| Formula | Space group | Case | Method | Remark | Density of states within about 0.2 eV of the Fermi energy [states/eV per atom] | ⟨v$_{F}$⟩ [10⁵ m/s] | Spin polarization near the Fermi level [%] | Maximum atom-resolved spin moment [μB] |
|---|---|---|---|---|---|---|---|---|
| MnRhCoSi | F$\bar{4}$3m | (001)-plane biaxial strain: -2% | TM | - | 0.257 | 6.087 | 99.81 | 3.298 |
| CrMn2Fe | Fm-3m | - | MS-PBEl | doubtful | 0.662 | 1.882 | 85.09 | 3.204 |